Simulation summary

formula; system; theory; remark; ruthenium 3d5/2 core-electron binding energy shift (ΔCEBE) from the same level in the substrate [eV]
bare (110) face of RuAl; "surface Ru atom (bonded to 6 Al and 4 Ru, and to Cl of the adsorbate; 0.1 Å above the adsorbate-free surface's top heavy atom; one of 2 alike) beside reacted SiH3Cl (split into SiH (on Ru), 2 × H (on Ru) and Cl (on Al and Ru)), adsorbed at a surface density of 1.00 × 10¹⁴ per cm²"; PBEsol ΔSCF on r2SCAN+rVV10 geometries; "its lab check passed, but had no case like this; other products may be lower"; 0.01